DFT results

* MnFeAuC (space group P2/m): rev-vdW-DF2 (remark: doubtful: it includes the strain energy of another functional's geometry) energy of mixing from Mn2AuC and Fe2AuC in the R-3m structure -6.423 meV/atom